We ran r2SCAN+rVV10 on the reaction Mo(cht)(CO)3 → C10H7MoO3* + H* (by C-H scission, on the surface's metal atoms; Mo(cht)(CO)3 = tricarbonyl(cycloheptatriene)molybdenum) at a full inhibitor layer of pyridine (bound by pyridine → C5H4N* + ½ H2; 4.5 per nm²) on bare TiN(100) slab (A = 1.78 nm² per cell) (remark: not checked against measurements; other bonds change too) and found that its reaction energy from the separated reactants to the adsorbed products is 1.02 eV.
When the reaction O-H* + HfCl4 → O-HfCl3* + HCl at a full inhibitor layer of (dimethylamino)trimethylsilane (bound by SiMe3(NMe2) + H* → SiC3H9* + C2H7N; 3.1 per nm²) on hydroxylated m-HfO2(-111) (2.3 terminal OH/nm², 2.3 bridging OH/nm²) (A = 1.31 nm² per cell) is calculated with optB88-vdW//r2SCAN+rVV10 (remark: not checked against measurements; other bonds change too), the net reaction energy with reactants and products at infinite separation is 0.56 eV.
We ran rev-vdW-DF2//r2SCAN+rVV10 on the reaction HfCl4 → HfCl4* (between the inhibitors) at a full inhibitor layer of butyltrihydroxysilane (bound by Si(nBu)(OH)3 → SiC4H11O3* + ½ H2; 5.1 per nm²), less one molecule per cell, on Ru (0001), bare (A = 1.57 nm² per cell) (remark: not checked against measurements; the reference layer relaxed to a lower form) and found that its reaction energy from the separated reactants to the adsorbed products is -1.36 eV.
We ran optB88-vdW//r2SCAN+rVV10 on the reaction HfCl4 → HfCl3* + Cl* at a full inhibitor layer of CF3C2H4SH (bound by CF3C2H4SH → C3H4SF3* + ½ H2; 6.1 per nm²), less one molecule per cell, on Cu (111), bare (A = 1.48 nm² per cell) (remark: not checked against measurements; the inhibitors move aside, over an unknown barrier; the reference layer relaxed to a lower form) and found that its reaction energy from the separated reactants to the adsorbed products is 1.08 eV.
We ran optB88-vdW//r2SCAN+rVV10 on the reaction Mo(NMe2)3* + H2 → MoH(NMe2)2* + HNMe2 on methylated amorphous SiO2 (a model of SiOCH), with 2.8 Si-CH3 and 1.4 OH per nm², carrying the product of O-H* + Mo(NMe2)4 → O-Mo(NMe2)3* + HNMe2 (A = 1.45 nm² per cell) (remark: not checked against measurements; a structure isn't fully relaxed; one patch of a glass that a learned potential made; the reference surface isn't in its lowest form; the reference surface relaxed to a lower form; the slab may have a lower form) and found that its reaction energy from the separated reactants to the adsorbed products is -0.06 eV, its net reaction energy with reactants and products at infinite separation is 0.85 eV and its E_des of the gaseous product is 0.90 eV.
When the reaction Hf(NMe2)4 → C8H23HfN4* + H* (by C-H scission; Hf(NMe2)4 = tetrakis(dimethylamido)hafnium) at a full inhibitor layer of diethyl disulfide (bound by Et2S2 → 2 C2H5S*; 2.7 per nm²) on W (110), bare (A = 1.48 nm² per cell) is calculated with r2SCAN+rVV10 (remark: not checked against measurements; a product has no bond to the surface, and might desorb; the inhibitors move aside, over an unknown barrier), the reaction energy from the separated reactants to the adsorbed products is 0.59 eV.